Computed values

When a film with its surfaces parallel to the (001) planes of GeO$_2$ (germanium dioxide) (t ≈ 7 Å, outermost Ge atoms replaced with Si) is calculated with PBEsol, the E$_{vac}$ − E$_{VBM}$ is 7.58 eV. We ran HSE06 on the lonsdaleite silicon (0001) surface (H-passivated thin film, t = 15.9 Å) and found that its E$_{vac}$ − E$_{VBM}$ is 4.88 eV. We ran PBEsol on the (100) surface of In4GaPAs4 in I-4m2 (6.3 Å film) and found that its E$_{vac}$ − E$_{VBM}$ is 4.92 eV. When the (100) surface of AlPO$_4$ (aluminum phosphate) in I-4 (7.6 Å thick film) is calculated with HSE06@PBE, the E$_{vac}$ − E$_{VBM}$ is 9.82 eV. We ran PBE on the chalcopyrite zinc germanium arsenide (110) surface (4.1 Å thick film) and found that its E$_{vac}$ − E$_{VBM}$ is 5.37 eV. When a nanosheet of ordered Cd$_{0.5}$Zn$_{0.5}$PS$_3$ in C2 (thickness 1 layer) is calculated with LDA, the E$_{vac}$ − E$_{VBM}$ is 6.31 eV. We ran RPBE on the ordered NaBiS$_{1.5}$Te$_{0.5}$ (010) surface in Cm (10.4 Å thick film) and found that its E$_{vac}$ − E$_{VBM}$ is 4.63 eV. We ran PBEsol on the alpha-lithium gallate (11-20) surface in R-3m (7.3 Å thick film) and found that its E$_{vac}$ − E$_{VBM}$ is 5.84 eV. We ran HSE06@PBE on the ordered Cd$_{0.5}$Zn$_{0.5}$Se (11-20) surface in P3m1 (8.3 Å thick film) and found that its E$_{vac}$ − E$_{VBM}$ is 6.44 eV. When the ordered Sn$_{0.25}$Si$_{0.25}$Ge$_{0.5}$ (11-20) surface in R3m (H-passivated thin film, t = 6.2 Å) is calculated with PBE, the E$_{vac}$ − E$_{VBM}$ is 4.77 eV. When the (001) surface of YNbO4 in P2/c (5.3 Å film) is calculated with PBE, the E$_{vac}$ − E$_{VBM}$ is 7.26 eV. We ran HSE06 on the CuPt-ordered InP$_{0.5}$As$_{0.5}$ (11-20) surface (10.6 Å thick film) and found that its E$_{vac}$ − E$_{VBM}$ is 5.38 eV.